{"compound": "three-coordinated Si dangling-bond site (all three neighbours O) near the interface of SiO2 on a Si(001) substrate, interface model 3", "system": "3.6 Å into the amorphous SiO2 from interface 2, total charge 0, reaction: Si• + HF → Si-F + H", "method": "DFT-r2SCAN", "remark": "one path at one site in one model; the released atom ends up bonded, not free; not checked against measurements", "energy of the reaction-path starting point relative to the neutral dangling bond and HF at infinite separation [eV]": -0.46, "relative energy of the transition state (zero: separated neutral dangling bond and HF gas molecule) [eV]": 0.55, "ΔE_rxn (separated reactants → separated products) [eV]": -1.05}